Calculated properties

2-atom tin nucleus on the clean ZrN(100) surface, lowest-energy geometry found, no chemical reaction with the support by PBEsol (remark: the same calculation in r2SCAN+rVV10 missed its lab check) → energy gain per atom on clustering of isolated adatoms (positive if clustering is favourable) 0.02 eV, single-atom removal energy, referenced to an isolated adatom on the surface 0.05 eV
SrTiO$_3$–SrHfO$_3$ perovskite superlattice with (110) orientation, alternating 3 and 1 cation layers, zero stress, space group P21, pseudocubic axes with a ≤ b by r2SCAN+rVV10 (remark: not checked against measurements; the cell is polar, so this may be a frozen ferroelectric's response; omits the quantum motion that keeps real SrTiO3 non-polar) → ionic dipole moment per unit volume from formal charges 14.6 μC/cm²
bare α-Al2O3(0001), ordered monolayer of the phosphonic acid C11H26NO3P (R-PO(OH)2 → RPO3H* + H*, R = 11-aminoundecyl, H* on a surface anion), 2.56 molecules per nm², 1 per cell by rev-vdW-DF2 (remark: not checked against measurements; protons moved, so the layer isn't quite the equation's product; includes a rearrangement of the surface) → average reaction energy per adsorbate (uncoated surface and gas as reference, negative = favourable) -5.15 eV, energy change per unit area on reaction of the gas with the uncoated surface (negative if energy is released) -13.2 eV/nm²
initially bare NbN(100), after replacing 2.6 N per nm² by 3 F each, removal of one surface atom as NbF(g), 0.78 nm² cell by r2SCAN+rVV10 (remark: not checked against measurements; an upper bound) → removal energy at the easiest site found, with any ligands taken from the surface 7.68 eV
amorphous In-Ga-Zn oxide (In:Ga:Zn = 1:4:1), O atom (bonded to 3 Ga; 2.84 Å from the defect) at interstitial H (charge +1; as a hydroxyl; nearest metals Ga at 2.4 Å, Zn at 2.5 Å, In at 2.6 Å, In at 2.8 Å and Zn at 3.4 Å) by HSE06 on r2SCAN geometries (remark: such values missed their lab check; a learned potential made the glass) → NQCC C_Q for ¹⁷O 5.77 MHz
bare GaSb(110) slab, etch step *SbH2 + *SbH → *Sb + SbH3(g) (SbH3 forming from SbH2 and a neighbouring SbH; once the site has reacted with 3 HBr), supercell cross-section 1.58 nm² by r2SCAN+rVV10 (remark: the path doesn't form the gaseous product; charges from the smooth valence density) → net Bader charge on the H atom involved in the reaction at the transition state -0.34 e
t-Hf$_{0.75}$Zr$_{0.25}$O$_2$:Sc (P42/nmc) with 12.5% Sc on the cation sublattice and 3.12% charge-compensating V_O on the O sublattice, σ = 0, single SQS configuration, Hf$_{21}$Zr$_7$Sc$_4$O$_{62}$ by r2SCAN (remark: not checked against measurements) → computed energy band gap (counting any defect levels) 4.65 eV
cubic gallium monoarsenide [F$\bar{4}$3m, cubic], Ni in an interstitial site at the As core of the sessile vacancy-type Frank partial, b = 1/3⟨111⟩, ξ = ⟨110⟩, SF plane (111), best core geometry from the search, supercell length 16.0 Å per defect along the line by HSE06 on r2SCAN geometries (remark: the same calculation in r2SCAN missed its lab check in Si; the clean core has a lower form, which was corrected for; includes the potential of a charged line, which depends on the cell) → segregation energy from the bulk (charge state 0) to the dislocation core (charge state +1), Fermi level at mid-gap, sign chosen so that positive means attraction 1.29 eV, dislocation binding energy of the defect with charge +1, positive if attractive 1.37 eV
amorphous In-Ga-Zn oxide (In:Ga:Zn = 1:2:1), Zn atom (bonded to 4 O; 2.96 Å from the defect) at interstitial H (charge -1; as H on metal; nearest metals Ga at 1.6 Å, Ga at 2.7 Å, Zn at 2.7 Å, Zn at 3.0 Å and Zn at 3.3 Å) by HSE06 on r2SCAN geometries (remark: such values missed their lab check; a learned potential made the glass; usually not the lowest form at this charge) → ⁶⁷Zn NQCC (C_Q) 19.0 MHz
amorphous InGaZnO_x (In/Ga/Zn molar ratio 2/1/1), O atom (bonded to 1 In, 1 Ga and 1 Zn; to 1 In, 1 Ga and 2 Zn without the defect; 2.56 Å from the defect) at interstitial H (charge -1; as H on metal; nearest metals In at 1.8 Å, In at 1.9 Å, Zn at 2.7 Å, Zn at 3.0 Å and In at 3.2 Å) by LAK on r2SCAN geometries (remark: such values missed their lab check; a learned potential made the glass; usually not the lowest form at this charge) → NQCC C_Q for ¹⁷O 4.88 MHz
tetragonal GaAlSb$_2$ [P$\bar{4}$m2, tetragonal], point defect C$_{Ga}$, ordered alloy by G₀W₀@r2SCAN + r2SCAN+rVV10 relaxation energies (remark: spin-orbit coupling matters here, and is left out; not converged with the cell's size; not checked against measurements) → (1-/0) thermodynamic transition level above the valence band edge 0.97 eV
wurtzite ZnO co-doped with Na (4.17% of cation sites) and Y (4.17% of cation sites), cell relaxed to zero stress, single Zn$_{44}$Na$_2$Y$_2$O$_{48}$ SQS, lowest-energy polarization inversion path found with no imposed uniformity, 48 f.u. by r2SCAN (remark: not checked against measurements) → transition-state energy for polarization switching, relative to the initial polar state 54.5 meV per formula unit
tetragonal magnesium difluoride [P4$_2$/mnm, tetragonal], rutile-type, [110] uniaxial tension, all other stress components relaxed by r2SCAN (remark: past the first instability in r2SCAN) → min. Mg-F distance at max. stress (neighbors defined at zero strain) 1.95 Å, largest separation of initially neighbouring magnesium and fluorine atoms at the highest stress reached 2.37 Å
amorphous InGaZnO_x (In/Ga/Zn molar ratio 5/1/6), O atom (neighbours Zn at 1.94 Å (which has 4 O), Zn at 2.08 Å (5 O), In at 2.12 Å (6 O)), quenched sample no. 7, free of defects, convolved with a 1 eV broadening function, energies calibrated on the observed peak of ZnO by LAK with a full core hole on r2SCAN geometries (remark: such values missed their lab check; a learned potential made the glass) → O K-edge absorption onset at a cross section of 0.25 Mb 531.52 eV, normalized first moment of the O K-edge XAS spectrum over 528–548 eV 538.24 eV, energy of the 1st of 4 peaks in the oxygen K-edge X-ray absorption spectrum 533.6 eV, photon energy of O K-edge absorption peak 2 of 4 537.4 eV, hν at O K-edge XAS peak 3 of 4 539.7 eV, X-ray absorption peak energy E$_p$ (O K edge, 4th of 4 peaks) 546.9 eV
the aqueous cleavage of the Si-O bond of SiF-O at a corner of the cube Si8O12, whose other corners bear H (a cluster model of SiO2) by HF, 3 further explicit waters, etchant at 1 mol/L, associative path by ωB97M-V/C-PCM//B3LYP-D4 (remark: this method missed its lab check) → Gibbs free energy of association of the separated reactants into the reactant complex at 25 °C 35.6 kJ/mol, Gibbs free energy of the first transition state (Si-F bond formation and 2 H transfers) relative to the separated reactants at 25 °C 77.7 kJ/mol, Gibbs energy change from the separated reactants to the first intermediate (adduct) at 25 °C 57.1 kJ/mol, ΔG‡(TS2, H transfer) measured from the separated reactants at 25 °C 56.5 kJ/mol, G(INT2, adduct) − G(separated reactants) at 25 °C 54.5 kJ/mol, free energy of the third transition state (Si-O bond breaking) with respect to the isolated reactants at 25 °C 55.7 kJ/mol
reactant complex (RC) of Sn(N(CH$_3$)$_2$)4 + CH$_3$OH → Sn(N(CH$_3$)$_2$)3(CH$_3$O) + HN(CH$_3$)$_2$, a gas-phase protolysis, calculated as a singlet by ωB97X-D3(BJ) → hydrogen–nitrogen distance for the bond that the reaction forms 1.84 Å, Mayer bond order of the H–N bond formed in the reaction 0.04
aqueous Si(GeH$_3$)$_3$-OH + HF reaction (Si–O cleavage, SiGe cluster model), 3 extra explicit H2O, [etchant] = 1 M, associative pathway by ωB97M-V/SMD//B3LYP-D4 (remark: this method missed its lab check) → E$_{el}$(reactant complex) − E$_{el}$(separated reactants) -34.9 kJ/mol, electronic energy ΔE of transition state 1 (2 hydrogen transfers and Si–F bond formation) referenced to the free reactants 1.5 kJ/mol, relative electronic energy of the adduct intermediate (separated reactants set to zero) -4.5 kJ/mol, electronic energy at the second saddle point (breaking Si···O bond, 2 transfers of H) with the separated reactants taken as zero 5.6 kJ/mol, relative electronic energy of the product complex (separated reactants set to zero) -50.3 kJ/mol
amorphous indium gallium oxide with an atomic In:Ga ratio of 1:2, Ga atom (bonded to 4 O at 1.82 to 1.99 Å), melt-quench model no. 4, without defects by r2SCAN with semicore states (remark: such values missed their lab check; a learned potential made the glass) → gallium-71 quadrupolar coupling C_Q -30.8 MHz
Si(100)-(2×1):H,OH (one of each per dimer, OH at the same end of every dimer in a row), band of the antisymmetric Mo-O stretch of O bonded to Mo (one mode per cell) at the reacting site before the step O-H* + O-MoO2Cl* → (O)2MoO2* + HCl (earlier: MoO2Cl2 binds at O-H and loses Cl as HCl), supercell cross-section 1.2 nm² by rev-vdW-DF2 → mean length of the bonds involved in the stretch 1.713 Å
one absorbed water molecule (undissociated or split into a hydroxyl pair) in an amorphous oxide with cation ratio In:Ga:Zn = 1:1:4, at a site beside a void where it rests at charge 0 as two hydroxyls, with O bonded to Zn at 2.06 Å, Zn at 2.14 Å, In at 2.20 Å, and O bonded to Zn at 2.06 Å, In at 2.20 Å by HSE06 (relaxed in HSE06) (remark: a learned potential made the glass; not checked against measurements, and a related check on crystals missed; one site in one model; includes a lasting rearrangement of the glass) → energy difference ΔE (two hydroxyls minus intact molecule) -1.32 eV
zinc monoxide, sulfur interstitial migration, path: the lowest for long-range travel, charge 0 by r2SCAN (remark: a rival form or path lies close; it may have changed its form; not checked against measurements) → migration barrier E$_m$ (ε$_{biaxial}$ = -2%, (001) plane) 0.848 eV
(2×2)-O_fcc/Pt(111) at θ_O = 0.25, C atom (in C9H15Pt; bonded to 3 H and Pt; 5.1 Å above the adsorbate-free surface's top heavy atom) of the adsorbed product of the step Pt(MeCp)Me3 → C9H15Pt* + H* (Pt(MeCp)Me3 dissociates at a C-H bond of the ring's methyl), adsorption density 0.94 nm⁻² by r2SCAN ΔSCF on r2SCAN+rVV10 geometries (remark: its lab check passed, but had no case like this; the program warned about the relaxation's electronic state; the product may have lower forms; a charge-transfer final state, so the main line may lie higher) → BE(C 1s) relative to the Fermi edge with single-line experimental calibration 283.84 eV
amorphous indium zinc oxide with an atomic In:Zn ratio of 1:1, O atom (neighbours Zn at 1.95 Å (which has 4 O), Zn at 1.96 Å (4 O), In at 2.10 Å (3 O), In at 2.51 Å (5 O); 2.86 Å from the defect) at an O vacancy (charge 0; the missing O was bonded to 1 In and 2 Zn; nearest metals In at 1.2 Å, Zn at 1.8 Å, Zn at 1.8 Å, In at 3.4 Å and Zn at 3.5 Å) by LAK with a full core hole on r2SCAN geometries (remark: such values missed their lab check; a learned potential made the glass) → change in oxygen K-edge X-ray absorption onset energy from that of the same atom without the defect 0.28 eV, O K-edge absorption centroid shift relative to the same atom without the defect -0.14 eV
zircon (ZrSiO$_4$), nearest-neighbor P$_{Si}$–F$_{O}$ pair, charge -1, spin 1/2, about C1 symmetry, nucleus: Zr with 7 O at 2.14 to 2.33 Å and 1 F at 2.18 Å, with the most spin by DD-PBE0 on HSE06 geometries (remark: hardly checked against measurements for such a metal; this charge is never the stable one; the orbital term is left out, and may be large; the isotropic part lacks core polarization) → b(⁹¹Zr) (axial hf coupling, A∥ = a + 2b) 12.0 MHz